Mo$_{2}$Sn$_{2}$S$_{7}$Se (P3m1), 1 GPa / v2-sregTM (remark: doubtful: the average over energy may be far from the value at the Fermi level itself, and can even change the other way) / density of electronic states g(E) within roughly 0.4 eV on either side of the Fermi level 0.380 states/eV per atom
Co2FeNi3 (P4/mmm) / mBEEF / net spin moment 1.43 μB/atom
Cs2SiH6 (Fm-3m) / DFT (PBEsol) / elastic stiffness coefficient c$_{44}$ 10.10 GPa / isotropic Poisson ratio (VRH) 0.290 / polycrystalline longitudinal sound velocity 3.057 km s⁻¹ / S-wave velocity of the polycrystalline material 1.663 km s⁻¹ / Debye temperature from elastic constants 219.2 K
C$_{6}$H$_{8}$Br$_{4}$Hg$_{2}$N$_{2}$ (P$\bar{1}$) / rVV10 (remark: doubtful) / harmonic average of the effective mass of holes over crystal directions 1.315 m₀
Ca$_{2}$MgSi$_{2}$Se$_{7}$ (P$\bar{4}$2$_{1}$m) / vdW-DF2 / calculated smallest direct gap 2.219 eV
C$_{2}$GeSi (R3m) / GFN1-xTB (tight binding) / density of electronic states g(E) within roughly 0.2 eV on either side of the Fermi level 0.296 states/eV per atom
BaSr$_{2}$Zn$_{4}$ (Immm) / PET-OMat-S (machine-learned potential) / lowest zone-center optical phonon frequency (negative if imaginary) 55.60 cm^-1
LiNi$_{4}$Sb$_{2}$ (R$\bar{3}$m) / DFT (r2SCAN) / E$_{form}$ -0.21 eV per atom
Co$_{3}$PdPtNi$_{3}$ (Fmmm) / DFT (PBEsol) / average volume per atom 11.6 Å^3/atom
BeMnO$_{2}$ (I$\bar{4}$2d), same cell size and shape as BeCdO$_{2}$ / DFT (PBEsol) / net spin moment 1.25 μB/atom
K$_{2}$MgCl$_{2}$I$_{2}$ (I4/mmm), 1.5 GPa / QSGW / strong-absorption onset (α = 10 μm⁻¹) 8.150 eV / R(589 nm) 6.589 % / 589 nm refractive index 1.691 / k (589 nm) 0.000 / 193 nm refractive index 1.934 / k (193 nm) 0.000
ZrTa$_{3}$Al$_{2}$ (Fmm2), same cell size and shape as ZrTa$_{3}$Ga$_{2}$ / DFT (PBEsol) / density of electronic states g(E) within roughly 0.2 eV on either side of the Fermi level 0.475 states/eV per atom